compound; space group; system; method; remark; result; lab value
alpha-germanium nitride; -; evaluated at temperature T = 600 K; r2SCAN meta-GGA; -; "κ_lat 20 W/m-K; κ_lat without phonon-isotope scattering 21 W/m-K; lattice thermal conductivity of a polycrystal with 100 nm grains 9.6 W/m-K; lattice heat diffusivity 6.9 mm²/s; heat capacity at constant volume (Cv) 2.92 MJ/(m³ K); heat-capacity-weighted phonon–phonon linewidth in per cent of frequency 0.54"; -
AgMg₂GaTe₄; I4̄2m, tetragonal; evaluated at temperature T = 300 K; r²SCAN+rVV10; -; "lattice thermal conductivity along the a axis 2.6 W/m-K; κL,b 2.6 W/m-K; lattice thermal conductivity along the c axis 2.5 W/m-K"; -
RbKHg₂As₂; P3̄m1, trigonal; evaluated at temperature T = 300 K; r²SCAN+rVV10; "metallic, and in good metals electrons carry most of the heat; the lattice part leaves out scattering by electrons, so may be too high"; "κ_lat 1.3 W/m-K; κ_lat without phonon-isotope scattering 1.3 W/m-K; lattice thermal conductivity of a polycrystal with 100 nm grains 0.99 W/m-K; lattice heat diffusivity 0.99 mm²/s; heat capacity at constant volume (Cv) 1.34 MJ/(m³ K); heat-capacity-weighted phonon–phonon linewidth in per cent of frequency 3.3"; -
GdWO₄Cl; C2/m, monoclinic; evaluated at temperature T = 300 K; r2SCAN meta-GGA; -; "lattice thermal conductivity along the a axis 1.6 W/m-K; κL,b 1.6 W/m-K; lattice thermal conductivity along the c axis 1.8 W/m-K"; -
chalcopyrite cadmium germanium arsenide; -; evaluated at temperature T = 300 K; r²SCAN+rVV10; -; "κ_lat 6.7 W/m-K; κ_lat without phonon-isotope scattering 6.8 W/m-K; lattice thermal conductivity of a polycrystal with 100 nm grains 2.9 W/m-K; lattice heat diffusivity 4.3 mm²/s; heat capacity at constant volume (Cv) 1.57 MJ/(m³ K); heat-capacity-weighted phonon–phonon linewidth in per cent of frequency 1.4"; thermal conductivity 4.8 W/(m K) (chalcopyrite, 300 K)
SrAlGeH; P3m1, trigonal; evaluated at temperature T = 600 K; r2SCAN meta-GGA; -; "lattice thermal conductivity along the a axis 4.4 W/m-K; κL,b 4.4 W/m-K; lattice thermal conductivity along the c axis 3.0 W/m-K"; -
FeP₃O₁₁; C2/c, monoclinic; evaluated at temperature T = 300 K; r²SCAN+U; -; "lattice thermal conductivity along the a axis 3.9 W/m-K; κL,b 1.5 W/m-K; lattice thermal conductivity along the c axis 2.8 W/m-K"; -
KAuO2; Pmmm; at 600 K; r2SCAN meta-GGA; -; "lattice thermal conductivity along the a axis 13 W/m-K; κL,b 0.99 W/m-K; lattice thermal conductivity along the c axis 1.3 W/m-K"; -